Computed values

When Cs2LiInCl6 (Fm-3m) is calculated with HSE, the calculated electronic band gap is 4.31 eV.
When Mg4PdAg2 (R-3m) is calculated with LDA, the calculated electronic band gap is 0.00 eV.
We ran HSE12 on Ni5GaP (P4/mmm) (-0.8% biaxial strain in the (100) plane) and found that its calculated electronic band gap is 0.00 eV.
We ran LAK on Sn7Ge6Si (#160) and found that its calculated electronic band gap is 0.00 eV.
We ran GW (G0W0@HSE06) on ZnHfO3 (#38) and found that its calculated electronic band gap is 4.70 eV.
When Ti4CuNi (#123) (at a pressure of 8 GPa) is calculated with PBEsol+DMFT, the calculated electronic band gap is 0.00 eV.
When La2Ni4CuSi3 (P-4m2) (-1.5% biaxial strain in the (110) plane) is calculated with HSE, the calculated electronic band gap is 0.00 eV.
When H6SeSBr2 (#160) (+1% biaxial (0001) strain at constant perpendicular cell length) is calculated with sX-LDA, the calculated electronic band gap is 4.91 eV.
When InGeP (P3m1) is calculated with r²SCAN, the calculated electronic band gap is 0.00 eV.
We ran HSE06+D3(BJ) on C24H16F4I2N2 (#2) ([010] axis strained uniaxially by +2.4%) and found that its calculated electronic band gap is 4.15 eV.
We ran HSE06+D3 on ordered Al0.25In0.75Se (#1) (P1 configuration, 50% heteroatomic pairs) and found that its calculated electronic band gap is 1.61 eV.
We ran HSE on SrVAlS4 (#125) and found that its calculated electronic band gap is 2.36 eV.
When MnPd (#123) ((001)-plane biaxial strain: +3%) is calculated with HSE (remark: not the ground state), the calculated electronic band gap is 0.00 eV.
We ran HSE on Bi3NbO7 (#20) ((010)-plane biaxial strain: +1.6%) and found that its calculated electronic band gap is 3.02 eV.
When Hf2V7C6 (#1) (at the lattice parameters of Hf2Nb7C6) is calculated with r²SCAN, the calculated electronic band gap is 0.00 eV.
When Ti3S5Te (P31m) is calculated with HSE06+D3(BJ) (remark: doubtful), the calculated electronic band gap is 0.28 eV.